PBE0 gives HfS3Se3SnZr [Cm] (in the HfZrTiS3Se3 lattice) an onset energy of strong light absorption (abs. coeff. 10/μm) of 2.610 eV, a reflectance R at λ = 589 nm of 29.39 %, an index of refraction n for 589 nm light of 3.367, an index of refraction n for 193 nm light of 2.903 and a 193 nm extinction coefficient of 1.474. GW (G0W0 from r2SCAN) gives HfO8TiZr2 [I4/mmm] an onset energy of strong light absorption (abs. coeff. 10/μm) of 3.841 eV, a reflectance R at λ = 589 nm of 17.01 %, an index of refraction n for 589 nm light of 2.404, a 589 nm extinction coefficient of 0.000, an index of refraction n for 193 nm light of 2.640 and a 193 nm extinction coefficient of 1.267. TASK gives ClFYb [P4/nmm] (under 12 GPa pressure) an onset energy of strong light absorption (abs. coeff. 10/μm) of 9.408 eV, a reflectance R at λ = 589 nm of 7.301 %, an index of refraction n for 589 nm light of 1.740, a 589 nm extinction coefficient of 0.000, an index of refraction n for 193 nm light of 1.899 and a 193 nm extinction coefficient of 0.000. HSE predicts that AsMg2N3 [Cmc2_1] (+3.38% shear deformation between [100] and [001]) has an onset energy of strong light absorption (abs. coeff. 10/μm) of 5.491 eV, a reflectance R at λ = 589 nm of 11.87 %, an index of refraction n for 589 nm light of 2.051, a 589 nm extinction coefficient of 0.000, an index of refraction n for 193 nm light of 2.637 and a 193 nm extinction coefficient of 0.617. HSE gives Sb2TeO6 [Aea2] an onset energy of strong light absorption (abs. coeff. 10/μm) of 3.670 eV, a reflectance R at λ = 589 nm of 16.86 %, an index of refraction n for 589 nm light of 2.393, a 589 nm extinction coefficient of 0.039, an index of refraction n for 193 nm light of 2.426 and a 193 nm extinction coefficient of 1.079. evGW0@r2SCAN gives AlGa4In3N8 [Pm] an onset energy of strong light absorption (abs. coeff. 10/μm) of 3.282 eV, a reflectance R at λ = 589 nm of 19.59 %, an index of refraction n for 589 nm light of 2.579, a 589 nm extinction coefficient of 0.140, an index of refraction n for 193 nm light of 2.538 and a 193 nm extinction coefficient of 1.044. HSE gives Cd6STe5 [P3m1] an onset energy of strong light absorption (abs. coeff. 10/μm) of 2.942 eV, a reflectance R at λ = 589 nm of 22.66 %, an index of refraction n for 589 nm light of 2.808, a 589 nm extinction coefficient of 0.146, an index of refraction n for 193 nm light of 1.834 and a 193 nm extinction coefficient of 2.249. evGW0@r2SCAN predicts that Bi6O8Se [R-3] (on the lattice of Bi6O8S) has an onset energy of strong light absorption (abs. coeff. 10/μm) of 3.346 eV, a reflectance R at λ = 589 nm of 21.23 %, an index of refraction n for 589 nm light of 2.709, a 589 nm extinction coefficient of 0.000, an index of refraction n for 193 nm light of 2.059 and a 193 nm extinction coefficient of 1.706.